Calculated properties

We ran HSE06 ΔSCF on an added Al atom (bonded to 5 O at 1.81 to 1.88 Å; 2.0 Å into the orthorhombic Hf0.5Zr0.5O2 from the interface) at an O vacancy with 2 Al in place of Zr and Hf beside it (charge -2; 0.8 Å into the orthorhombic Hf0.5Zr0.5O2 from the interface) in a stack of orthorhombic Hf0.5Zr0.5O2(100) film on an amorphous SiO2 substrate (remark: atoms' shifts narrowly missed their lab check; one small model of the interface; the alloy is an ordered stand-in; includes a wider rearrangement of the stack; atoms move off their sites) and found that its core-level Al 2p binding energy (from the valence band maximum of orthorhombic Hf0.5Zr0.5O2, calibrated to one measured line) is 71.39 eV.